Computed values

r2SCAN run on Y4NS3 in I4/mmm, No. 139 finished: room-temperature resistivity = 36.3 uOhm cm
PBEsol run on Ni2Cd3 intermetallic in P-3m1, No. 164 finished: bulk modulus K = 102 GPa